DFT results

| compound | space group | case | method | result |
|---|---|---|---|---|
| SnS₂ | - | 2D sheet, isotropic in-plane strain of +3% | HSE06@PBE | theoretical minimum direct band gap 2.670 eV |
| TaNb₂V₂N₅ | R3m | - | GGA-PBE | density of states within about 0.2 eV of the Fermi energy 0.643 states/eV per atom |
| SnHgS₂ | P6̄m2 | - | PBE0@PBE | theoretical energy band gap 1.5 eV |
| Au2In | Amm2 | +3% biaxial strain in the (001) plane | PET-MAD-S 1.6 (machine-learned potential) | energy relative to the unstrained structure 3.978 meV per atom; average of the two in-plane principal stresses (tension taken as positive) 1.115 GPa |